rubidium chloride RbCl3 (space group R-3m) by G0W0+BSE => binding energy of the lowest direct exciton 3.738 eV, energy of the lowest bright exciton 4.964 eV
Al2In4NAs5 (space group P3m1) by r2SCAN => lattice constant a 4.087 Å, lattice constant c 20.09 Å, density 5.154 g/cm³, mean distance to the nearest neighbour 2.409 Å, shortest distance from Al to its first shell of neighbours 1.859 Å, longest distance from Al to its first shell of neighbours 2.483 Å
cesium potassium silver arsenide Cs3KAg2As2 (space group Pm) by r2SCAN => bulk modulus 19 GPa
Hg3Zn3S5Se (space group P1) by r2SCAN => density 6.213 g/cm³, mean distance to the nearest neighbour 2.399 Å, lattice constant a 6.959 Å, lattice constant b 6.982 Å, lattice constant c 7.680 Å, mean distance from the Hg site to its 4 nearest neighbours 2.580 Å
CdCu4O5 (space group I4/mmm) by PBEsol => formation energy -0.56 eV/atom
YPtPdIn intermetallic (space group P6_3mc) by PBEsol => density of states within about 0.2 eV of the Fermi level 0.564 states/eV per atom
silver manganese sulfide AgMnS2 (space group P6_3/mmc), on the lattice of AgNiS2 by HSE06 => largest spin moment on one atom 2.107 μB
Zr8CuNiGa2 intermetallic (space group P422) by PBEsol => volume 18.9 Å³/atom
cesium copper gold arsenide Cs4CuAuAs2 (space group C2/m), on the lattice of Cs4CuAgAs2 by HSE06 => calculated smallest direct gap 1.669 eV
Zr4Te5S (space group C2/m), +3% biaxial strain in the (010) plane, other dimensions held by PET-OMAD-S (machine-learned potential) => energy relative to the unstrained cell 16.08 meV/atom, mean in-plane stress, positive in tension 3.004 GPa
MgSiO3 post-perovskite, -3% biaxial strain in the (001) plane, other dimensions held by PBEsol+D3 => calculated band gap 5.78 eV [expt.: unstrained MgSiO3 (enstatite, Pbca): band gap 8.8 eV (300 K, normal-incidence specular reflectance)]
cobalt rhodium arsenide CoRhAs2 (space group P-3m1) by r2SCAN => volume 14.7 Å³/atom
strontium scandium hafnium oxide SrSc2HfO6 (space group R-3) by r2SCAN (remark: doubtful) => hole mass (harmonic mean over directions) 2.890 m_e
HfSrTeO6 (space group P312) by SevenNet-l3i5 (machine-learned potential) => formation energy -2.40 eV/atom
barium strontium tin oxide Ba2SrSn2O7 (space group I4/mmm), at 10 GPa by PBEsol (remark: doubtful) => hole mass (harmonic mean over directions) 2.347 m_e
orthorhombic Cu2BaSe2, +2.4% biaxial strain in the (001) plane, other dimensions held by r2SCAN => hole mass (harmonic mean over directions) 0.435 m_e, mean in-plane stress, positive in tension 3.062 GPa
gallium aluminum arsenide Ga2AlAs3 (space group Cmc2_1), Cmc21 order with 33% unlike pairs by HSE06 => calculated smallest direct gap 1.714 eV
Ge2SnSiO8 (space group Pmmm), +1% uniaxial strain along [001] by PBEsol => hole mass (harmonic mean over directions) 1.472 m_e, energy relative to the unstrained cell 1.174 meV/atom, uniaxial stress, positive in tension 4.162 GPa
InAl3P3As (space group P3m1) by PBEsol => formation energy -0.42 eV/atom
iron antimonide Fe2Sb3 (space group R-3c), -0.75% biaxial strain in the (0001) plane by r²SCAN+rVV10 => magnetic moment 0.83 μB/atom
delafossite AlCuO2 (space group R-3m), -1% uniaxial strain along [0001] by r²SCAN0 => calculated smallest direct gap 4.991 eV
C10H14O4Pt (space group P-1), +0.5% biaxial strain in the (001) plane by r²SCAN+rVV10 => energy relative to the unstrained cell 0.051 meV/atom, mean in-plane stress, positive in tension 0.153 GPa
MoHfCN (space group R3m) by PET-MAD-S 1.6 (machine-learned potential) => elastic constant C44 150.0 GPa, Poisson's ratio (Hill average) 0.305, longitudinal speed of sound in a polycrystal 6.163 km/s, transverse speed of sound in a polycrystal 3.265 km/s, elastic Debye temperature 487.3 K
MnFePtCo (space group Imm2) by SevenNet-l3i5 (machine-learned potential) => volume 12.0 Å³/atom
tetradymite-type Bi2Te2Se (space group R-3m), +1.5% uniaxial strain along [11-20] by GFN1-xTB (tight binding) => energy relative to the unstrained cell 0.654 meV/atom, uniaxial stress, positive in tension 0.471 GPa
Au3AgIn3Bi2 (space group C2221) by r²SCAN+SOC => calculated band gap 0.00 eV
CdPb3S2Se2 (space group R3m) by HSE06 => lattice constant a 4.200 Å, lattice constant c 41.18 Å, density 7.572 g/cm³, mean distance to the nearest neighbour 2.938 Å, shortest distance from Pb to its first shell of neighbours 2.968 Å, longest distance from Pb to its first shell of neighbours 3.056 Å
LaPt5 (space group R3m) by rVV10 (remark: doubtful: it includes the strain energy of another functional's geometry) => formation energy -0.55 eV/atom
MnFePtNi (space group P4mm), at 3 GPa by PBEsol (remark: not the ground state) => calculated band gap 0.00 eV
1T-NbS2 (space group P-3m1), -1% uniaxial strain along [11-20] by r²SCAN+D3(BJ) => calculated band gap 0.00 eV [expt.: unstrained NbS2 (phase not stated): band gap 0 eV (a metal, no gap)]
indium chromium oxide In2CrO6 (space group I-42m), on the lattice of In2MoO6 by r2SCAN => bulk modulus 120 GPa
barium molybdenum sulfide BaMoS3 (space group Pm-3m) by PBEsol+DMFT => largest lasting moment of a d shell in the paramagnet 0.441 μB, largest instantaneous moment of a d shell 1.873 μB, mass enhancement of the quasiparticles 1.321